We ran r2SCAN ΔSCF on r2SCAN+rVV10 geometries on a surface O atom (bonded to Si, and to Sn of the adsorbate; 0.4 Å below the adsorbate-free surface's top heavy atom) beside the adsorbed product of the step O-Sn(NMe2)3* + H2O → O-Sn(NMe2)2(OH)* + HNMe2 (earlier: Sn(NMe2)4 binds at O-H and loses NMe2 as HNMe2) on α-cristobalite SiO2(101) slab with single (Q3) silanols at a coverage of 4.9 nm⁻² (surface coverage 0.61 nm⁻²) (remark: its lab check passed, but had no case like this; the product may have lower forms) and found that its O 1s binding energy (referenced to the vacuum level of the adsorbate-free surface, calibrated to one measured line) is 536.95 eV, its O 1s core-level shift with respect to the substrate line is -1.03 eV, its initial-state part of BE(O 1s) − BE(substrate O 1s) is -0.41 eV and its O 1s XPS shift due to final-state effects, measured from the substrate's own peak is -0.62 eV.
We ran HSE06 ΔSCF on r2SCAN+rVV10 geometries on a surface O atom (bonded to H and 2 Al, and to Zn of the adsorbate; donating 2 H bonds to O; level with the adsorbate-free surface's top heavy atom) beside intact adsorbed ZnMe2 on hydroxylated α-Al2O3(0001) surface with 15.3 bridging OH groups per nm² (surface coverage 0.73 nm⁻²) (remark: its lab check passed, but had no case like this) and found that its O 1s binding energy (referenced to the vacuum level of the adsorbate-free surface, calibrated to one measured line) is 535.74 eV and its O 1s core-level shift with respect to the substrate line is 1.59 eV.